Simulation summary

Calculations on Mn6N (space group P-31m) (+0.8% biaxial strain in the (0001) plane) with HSE yield a calculated band-gap energy of 0.00 eV.